{"compound": "amorphous InGaZnO4", "system": "O atom (bonded to 3 Ga; 3.56 Å from the defect) at interstitial H (charge -1; as H on metal; nearest metals Zn at 1.6 Å, Zn at 1.7 Å, Ga at 2.5 Å, Ga at 2.8 Å and In at 3.5 Å)", "method": "DFT-r2SCAN", "remark": "not checked against measurements; a learned potential made the glass; usually not the lowest form at this charge; includes a lasting rearrangement of the glass; without the cell's charged background, about 0.2 eV higher per unit of positive charge; with the core hole its sign may differ", "O 1s BE shift (initial state only) vs. mean O BE of the defect-free film [eV]": 0.09, "change in the atom's initial-state O 1s binding energy on introducing the defect [eV]": 0.00}